Task: estimate the PBEsol result for the (010) ordered PtGe₀.₅Si₀.₅ surface in Pmc2₁, No. 26 (thickness t = 6.0 Å).
Answer: nearest-neighbor distance averaged over all atoms 2.366 Å, slab thickness between the outermost nuclei 4.471 Å and separation of the closest pair of atoms 2.315 Å

Q: What does PBEsol give for the (110) intermetallic MoTi surface in Pm-3m, No. 221 (thickness t = 4.4 Å)?
A: The nearest-neighbor distance averaged over all atoms is 2.555 Å, the slab thickness between the outermost nuclei is 2.121 Å and the separation of the closest pair of atoms is 2.555 Å.

Task: estimate the PBEsol result for the (11-20) surface of silver hafnium nitride (AgHf₂N₃) in R-3m, No. 166 (thickness t = 6.5 Å).
Answer: nearest-neighbor distance averaged over all atoms 2.023 Å, slab thickness between the outermost nuclei 5.082 Å and separation of the closest pair of atoms 1.979 Å

Task: estimate the rev-vdW-DF2 result for an ultrathin sheet of 1T-PtS₂ (2-layer slab).
Answer: nearest-neighbor distance averaged over all atoms 2.398 Å, out-of-plane distance between the outermost atoms 7.473 Å and average interlayer spacing 4.993 Å

Q: What does PBE give for a (110) film of MgO (about 10 Å thick, with Zn for the outermost Mg)?
A: The nearest-neighbor distance averaged over all atoms is 2.084 Å, the out-of-plane distance between the outermost atoms is 8.901 Å and the first-neighbor distance from a substitutional site to the film's host atoms is 2.089 Å.

Task: estimate the PBE result for the (010) surface of indium gallium sulfide (InGaS₃) in Cm, No. 8 (thickness t = 7.6 Å).
Answer: nearest-neighbor distance averaged over all atoms 2.340 Å, slab thickness between the outermost nuclei 7.244 Å and separation of the closest pair of atoms 2.219 Å

Q: What does PBE give for the (11-20) surface of GaAlAs2 in P3m1 (6.1 Å film)?
A: The nearest-neighbor distance averaged over all atoms is 2.465 Å, the slab thickness between the outermost nuclei is 4.513 Å and the separation of the closest pair of atoms is 2.430 Å.

Task: estimate the PBE result for the (11-20) ordered KPbP₀.₅Sb₀.₅ surface in P3m1, No. 156 (thickness t = 8.9 Å).
Answer: nearest-neighbor distance averaged over all atoms 2.979 Å, slab thickness between the outermost nuclei 8.068 Å and separation of the closest pair of atoms 2.669 Å

Task: estimate the rev-vdW-DF2 result for an ultrathin sheet of matlockite-type BiOI (2-layer slab).
Answer: nearest-neighbor distance averaged over all atoms 2.699 Å, out-of-plane distance between the outermost atoms 15.45 Å and average interlayer spacing 9.264 Å

Q: What does PBE give for the (001) surface of Ag in Fm-3m (12.4 Å film)?
A: The nearest-neighbor distance averaged over all atoms is 2.909 Å, the slab thickness between the outermost nuclei is 10.27 Å and the separation of the closest pair of atoms is 2.899 Å.

Q: What does rev-vdW-DF2 give for an ultrathin sheet of ordered Sn₀.₅Ge₀.₅Se₀.₅Te₀.₅ in P2₁/m, No. 11 (2-layer slab)?
A: The nearest-neighbor distance averaged over all atoms is 2.716 Å, the out-of-plane distance between the outermost atoms is 8.830 Å and the average interlayer spacing is 5.970 Å.

Q: What does LDA give for the (110) SC16 GaAs surface (thickness t = 12.2 Å)?
A: The nearest-neighbor distance averaged over all atoms is 2.417 Å, the slab thickness between the outermost nuclei is 12.11 Å and the separation of the closest pair of atoms is 2.369 Å.

Task: estimate the r2SCAN result for the (010) ordered Al₀.₇₅In₀.₂₅N surface in Cm, No. 8 (thickness t = 4.8 Å).
Answer: nearest-neighbor distance averaged over all atoms 1.857 Å, slab thickness between the outermost nuclei 3.479 Å and separation of the closest pair of atoms 1.789 Å

Task: estimate the PBE result for the (001) surface of titanium nitride (TiN) (thickness t = 4.2 Å).
Answer: nearest-neighbor distance averaged over all atoms 2.058 Å, slab thickness between the outermost nuclei 2.199 Å and separation of the closest pair of atoms 2.058 Å

Q: What does PBEsol give for a (001) film of FeCo3 (about 8 Å thick ({111} on the underlying cubic axes), with Cu for the outermost Fe)?
A: The nearest-neighbor distance averaged over all atoms is 2.388 Å, the out-of-plane distance between the outermost atoms is 6.154 Å and the first-neighbor distance from a substitutional site to the film's host atoms is 2.465 Å.

Q: What does PBE give for the (10-10) w-BN surface in P6₃mc, No. 186 (thickness t = 4.4 Å)?
A: The nearest-neighbor distance averaged over all atoms is 1.423 Å, the slab thickness between the outermost nuclei is 4.041 Å and the separation of the closest pair of atoms is 1.423 Å.